magnesium telluromolybdate (P21212), temperature: 300 K by r2SCAN+rVV10 => median group velocity of heat-carrying phonons 2.4 km/s
CaAu3Al7 (R-3c) by r2SCAN => magnitude of the Au quadrupole coupling constant 146 MHz, highest-frequency Au NQR line 76.3 MHz
Ca3Ir2Cu2Si4 (Immm), Mössbauer signal from 193Ir nuclei by r2SCAN => Ir quadrupole splitting 2.28 mm/s, Vzz(Ir) 14.8 ×10²¹ V/m², ηQ(Ir) 0.02
Ta2Ni3S8 (Pbam), Mn dopant on a Ni site, Wyckoff position 4g (0.15, 0.27, 0), chemical potential limit giving the lowest defect formation energy by r2SCAN with HSE06 band edges => defect formation energy with EF halfway between the VBM and CBM 0.34 eV